{"compound": "NaAg₄F₅", "space_group": "I4/m, tetragonal", "method": "r2SCAN", "density [g/cm³]": 6.65, "energy above competing phases [meV/atom]": 7, "cohesive energy [eV/atom]": 3.21}
{"compound": "Ca5Sb3", "space_group": "P63/mcm", "method": "r2SCAN+rVV10", "density [g/cm³]": 3.85, "energy above competing phases [meV/atom]": 9, "cohesive energy [eV/atom]": 3.62, "states at Fermi level [per eV per atom]": 0.09}
{"compound": "CaDy₂Te₄", "space_group": "P2/m, monoclinic", "experiment": "CaDy2Te4 (rhombohedral): density = 6.08 g/cm³", "method": "r2SCAN+rVV10", "density [g/cm³]": 6.11, "energy above competing phases [meV/atom]": 14}
{"compound": "Rh2Cu3", "space_group": "R-3m", "method": "r2SCAN", "density [g/cm³]": 10.48, "energy above competing phases [meV/atom]": 44, "cohesive energy [eV/atom]": 4.47, "states at Fermi level [per eV per atom]": 0.82}
{"compound": "Sr₅Bi₃O", "space_group": "I4/mcm, tetragonal", "method": "r2SCAN", "density [g/cm³]": 5.92, "energy above competing phases [meV/atom]": 13, "cohesive energy [eV/atom]": 3.62}
{"compound": "BaPd₂Zn₃", "space_group": "P6/mmm, hexagonal", "method": "r2SCAN", "density [g/cm³]": 7.73, "energy above competing phases [meV/atom]": 44, "cohesive energy [eV/atom]": 2.93, "states at Fermi level [per eV per atom]": 0.50}
{"compound": "CaPt₃Ag₂", "space_group": "P6/mmm, hexagonal", "method": "r2SCAN", "density [g/cm³]": 12.27, "energy above competing phases [meV/atom]": 138, "cohesive energy [eV/atom]": 4.57, "states at Fermi level [per eV per atom]": 0.31}
{"compound": "TaAlGe", "space_group": "P3₂12, trigonal", "method": "r2SCAN", "density [g/cm³]": 9.64, "energy above competing phases [meV/atom]": 48, "cohesive energy [eV/atom]": 5.41, "states at Fermi level [per eV per atom]": 0.35}
{"compound": "Sc2Mg2Zr", "space_group": "I4/mmm", "method": "r2SCAN", "density [g/cm³]": 3.25, "energy above competing phases [meV/atom]": 2, "cohesive energy [eV/atom]": 3.48, "states at Fermi level [per eV per atom]": 0.77}
{"compound": "In₁₀SnS₁₄", "space_group": "Pm, monoclinic", "experiment": "In5Sn0.5S7 (alloy, monoclinic): density = 4.89 g/cm³", "method": "r2SCAN", "density [g/cm³]": 4.78, "energy above competing phases [meV/atom]": 25, "cohesive energy [eV/atom]": 3.45}
{"compound": "Ca3Bi8MgSn4O24", "space_group": "R3", "system": "no spin", "method": "HSE06", "density [g/cm³]": 7.53}
{"compound": "beta-NiC₂O₄", "method": "r2SCAN+U", "density [g/cm³]": 3.54, "energy above competing phases [meV/atom]": 88}
{"compound": "Y₄Ni₃Zn", "space_group": "Pm, monoclinic", "method": "r2SCAN", "density [g/cm³]": 5.95, "energy above competing phases [meV/atom]": 13, "cohesive energy [eV/atom]": 4.35, "states at Fermi level [per eV per atom]": 0.76}
{"compound": "CaLa₂CoO₆", "space_group": "R-3, rhombohedral", "method": "r2SCAN", "density [g/cm³]": 6.15, "energy above competing phases [meV/atom]": 17, "cohesive energy [eV/atom]": 6.02}
{"compound": "In₁₇RuSe₂₇", "space_group": "P1, triclinic", "method": "r2SCAN+rVV10", "density [g/cm³]": 5.92, "energy above competing phases [meV/atom]": 30, "cohesive energy [eV/atom]": 3.40}
{"compound": "CaIr₂Ge₂", "space_group": "I4/mmm, tetragonal", "method": "r2SCAN", "density [g/cm³]": 10.56, "cohesive energy [eV/atom]": 5.55, "states at Fermi level [per eV per atom]": 0.248}